isolated Ga⁰–Y⁰ atom pair, lowest electronic state found, spin-unrestricted
functional: scalar-relativistic r²SCAN
expectation value of S² (1.3 Å apart): 0.00
expectation value of S² (1.4 Å apart): 0.00
expectation value of S² (1.5 Å apart): 0.00
expectation value of S² (1.6 Å apart): 0.00
expectation value of S² (1.8 Å apart): 0.00
expectation value of S² (2 Å apart): 2.02